Simulation summary

HSE run on indium gallium antimonide InGaSb2 (R3m) finished: volume per atom = 32.0 Å3/atom
GGA-PBEsol run on yttrium scandium indium nitride Y2ScInN4 (I4/mmm), external pressure of 9 GPa finished: theoretical energy band gap = 0.67 eV
MACE-MPA-0 (machine-learned potential) run on calcium indium oxide CaIn2O4 (P21/m) finished: Voigt–Reuss–Hill shear modulus = 38.67 GPa, aggregate Young's modulus Y (VRH) = 101.3 GPa, highest zone-center phonon frequency of the computed cell = 546.5 cm^-1, Poisson's ratio (Hill) = 0.309, vL (polycrystal) = 5.116 km s⁻¹, S-wave velocity of the polycrystalline material = 2.688 km s⁻¹
r²SCAN run on magnesium mercury zinc selenide Mg2HgZn2Se5 (R3m), lattice fixed to that of Mg2HgZn2S5 finished: avg. NN distance rNN = 2.404 Å, ⟨dNN⟩ (Se site, 4-fold coordination) = 2.431 Å
GGA-PBEsol run on PbGe3Se2Te2 (Cm) finished: softest optical mode frequency at q = 0 (negative if unstable) = 46.84 cm^-1
MACE-MPA-0 (machine-learned potential) run on Ga2AlBSb4 (P3m1), biaxially strained by +1% in the (0001) plane finished: energy difference ΔE with respect to the unstrained lattice = 1.849 meV atom⁻¹, mean in-plane stress σ∥ (positive = tensile) = 1.092 GPa
HSE run on Nb6Mo4CoRu (I4/mmm) finished: volume per atom = 16.1 Å3/atom
AM05 run on Ni4SnSiO8 (F-43m) (remark: doubtful: the gap is so narrow that the bands may be inverted) finished: harmonic average of the effective mass of holes over crystal directions = 1.694 mₑ
GGA-PBEsol run on InGaS2Se (Cm), biaxially strained by +0.75% in the (001) plane finished: theoretical energy band gap = 0.28 eV
HSE run on lithium silver gallium sulfide LiAgGa2S4 (I-42m), biaxially strained by -1.2% in the (001) plane finished: (001) out-of-plane strain = 1.253 %
rVV10 run on InSbCl6 (P312) finished: volume per atom = 28.4 Å3/atom
r²SCAN run on Ca4Mg2SbAsBi2 (Cm) finished: theoretical energy band gap = 0.76 eV